Computed values

[optB88-vdW//rev-vdW-DF2] reaction Co(Me-amd)2(g) + 2 HCHO(g) → Co(s) + 2 C2H2(g) + 4 HCN(g) + 2 CO(g) + 7 H2(g), Me-amd: N,N'-dimethylacetamidinate (remark: this method missed its lab check, putting depositions too far uphill): reaction energy without zero-point or thermal corrections = 11.62 eV, ΔG_rxn (200 °C, each gas at 1 bar) = 1.94 eV, ΔG_rxn (300 °C, each gas at 1 bar) = 0.31 eV, ΔG_rxn (400 °C, each gas at 1 bar) = -1.33 eV